{"formula": "FeB", "sg": "P-6m2", "case": "+0.75% biaxial strain in the (11-20) plane", "xc": "DFT-r2SCAN", "density of states within about 0.2 eV of the Fermi level [states/eV per atom]": 0.410, "mean Fermi velocity [10⁵ m/s]": 3.879, "energy relative to the unstrained cell [meV/atom]": 1.789, "mean in-plane stress, positive in tension [GPa]": 4.721}
{"formula": "stannite ZnCu2GeTe4", "xc": "DFT-HSE06", "calculated band gap [eV]": 0.49}